At the PET-OMat-S (machine-learned potential) level, spinel Al2CdO4 shows a volume of 11 Å³ per atom.

According to GFN1-xTB (tight binding), B2PN (P-4m2) has an energy of mixing from BP and BN in the F-43m structure of 475.1 meV/atom.